Simulation summary

crystal	space group	theory	largest on-site spin moment (sphere-integrated) [Bohr magnetons]
RhSi64	P-43m	r²SCAN	0.36